Simulation summary

## NpNi2Ge2 (space group #139), (100) facet, 4.0 Å thin film
SOGGA results
remark: not the ground state
N(E) within ~0.2 eV of EF: 1.830 states/eV per atom
spin polarization near EF: 58.97 %
highest spin magnetic moment among all atomic sites: 3.779 μ_B

## MnIr5Sn6 (space group #162), middle pair
hybrid DFT (HSE06) results
N(E) within ~0.4 eV of EF: 0.362 states/eV per atom
spin polarization near EF: -4.66 %
net spin magnetization integrated over the cell: 7.581 μ_B
highest spin magnetic moment among all atomic sites: 4.226 μ_B

## TaSi2 (space group #153), substitutional nickel on the tantalum site, 1/9 substitution
DFT (r2SCAN) results
N(E) within ~0.4 eV of EF: 0.296 states/eV per atom

## Yb3InC (space group #221)
rVV10 results
N(E) within ~0.4 eV of EF: 1.257 states/eV per atom

## Ba6RhPd2Au (space group #146), substitutional platinum on the rhodium site, 1/4 substitution
DFT (r2SCAN) results
unit-cell parameter a: 7.925 Å
unit-cell parameter c: 21.77 Å
average of the 7 shortest interatomic distances from the doping site: 3.215 Å
relative change in volume per atom: 0.892 %

## K2MoOF5 (space group #107)
hybrid DFT (HSE06) results
calculated band gap: 3.35 eV

## Zr2PbC MAX phase, neutral zirconium on the lead site, 32 atoms per supercell
r²SCAN+SOC results
N(E) within ~0.4 eV of EF: 0.481 states/eV per atom

## Co8Al7W (space group #65), middle pair
DFT (r2SCAN) results
N(E) within ~0.4 eV of EF: 0.408 states/eV per atom
spin polarization near EF: 44.50 %
net spin magnetization integrated over the cell: 7.668 μ_B
highest spin magnetic moment among all atomic sites: 0.780 μ_B
binding energy Eb of the defect pair (negative for attraction): -0.412 eV

## Ba3LaRu2O9 (space group #194), neutral native ruthenium interstitial, 30 atoms per supercell
r²SCAN+rVV10 results
net spin magnetization integrated over the cell: 6 μ_B
highest spin magnetic moment among all atomic sites: 0.948 μ_B

## Y2Zn3Ge (space group #69), neutral vacancy on the germanium sublattice, 36 atoms per supercell
optPBE-vdW results
N(E) within ~0.4 eV of EF: 0.597 states/eV per atom

## ScZr4In5 (space group #123)
HSE03 results
calculated band gap: 0.00 eV

## Na16Ba6N (space group #229), neutral native barium interstitial, 46 atoms per supercell
r²SCAN+SOC results
N(E) within ~0.4 eV of EF: 0.747 states/eV per atom

## ordered Hf0.5Ti0.5N (space group #194), neutral native nitrogen interstitial, 32-atom supercell, elemental reference states
LAK results
remark: doubtful: it includes the strain energy of another functional's geometry
energy of formation: 4.06 eV

## HfPtNiIn (space group #216)
HISS+SOC results
calculated band gap: 0.00 eV

## Ta3W4Mo2 (space group P-3m1), neutral Mo vacancy, 36-atom cell
r²SCAN+rVV10+SOC results
N(E) within ~0.4 eV of EF: 0.599 states/eV per atom

## L12 TiPt3, substitutional indium on the platinum site, In doping level: 4.17%
DFT-PBEsol results
N(E) within ~0.4 eV of EF: 0.939 states/eV per atom

## Sc3In2GaN6 (space group P-3m1), C substituting for N (next to 3 Ga and 3 In), 1 in 18
BEEF-vdW results
remark: doubtful: it includes the strain energy of another functional's geometry
substitution energy: 2.71 eV

## Rh4CuAl3 (space group Pmmm)
r²SCAN+rVV10 results
N(E) within ~0.4 eV of EF: 0.384 states/eV per atom

## Zr3V3C (space group Fd-3m)
vdW-DF2 results
remark: doubtful: it includes the strain energy of another functional's geometry
E_form: -0.22 eV per atom

## In2Al6As6BiSb (space group Cm)
DFT (LDA) results
remark: doubtful: it includes the strain energy of another functional's geometry
E_form: -0.25 eV per atom

## GeSiO4 (space group P21/c), (001) surface, 9.4 Å film
HSE06@PBE results
ionization potential: 8.47 eV

## Ca5Cu2Cd (space group #69), substitutional strontium on the calcium site (9-fold site), 1/20 substitution
HSE12s results
N(E) within ~0.4 eV of EF: 0.573 states/eV per atom

## La2Co7PtSi2 (space group #12)
DFT (LDA) results
magnetization M: 0.39 μ_B/atom

## perovskite CdHfO3
DFT (r2SCAN) results
cell volume per atom: 12.4 Å³/atom